Q: What does r2SCAN on r2SCAN+rVV10 geometries give for a free-standing (011) film of 10 cation layers cut from polar orthorhombic (Pca21) ZrO2 (polar axis c, bare) (remark: not checked against measurements)?
A: The energy of the parent bulk crystal relative to the bulk monoclinic (P21/c) phase is 50.0 meV per cation.